Simulation summary

Within isotropic Eliashberg theory in r²SCAN, rhombohedral Ho2RuZn3 intermetallic (R-3m, #166) is found to have a Tc obtained from the isotropic Eliashberg equations with the r²SCAN functional of 0.5 K.

Within isotropic Eliashberg theory in r²SCAN, tetragonal YAu2Si2 (yttrium gold silicide) (I4/mmm, #139) is found to have a Tc obtained from the isotropic Eliashberg equations with the r²SCAN functional of 0.2 K.

orthorhombic IrGe (iridium germanide) (Pnma, #62) was studied in isotropic Eliashberg theory in r²SCAN, where its Tc obtained from the isotropic Eliashberg equations with the r²SCAN functional equals 4.1 K. As measured, IrGe (Pnma) has a superconducting temperature of 4.7 K (B13, MnP type).

hexagonal NbSn2 intermetallic (P6222, #180) was studied in isotropic Eliashberg theory in r²SCAN, where its Tc obtained from the isotropic Eliashberg equations with the r²SCAN functional equals 4.7 K. As measured, NbSn2 (Fddd) has a superconducting temperature of 2.6 K.